formula  space group  functional  E_form [eV per atom]
C20H8CoN6S8  P-1, no. 2  r2SCAN+rVV10  0.2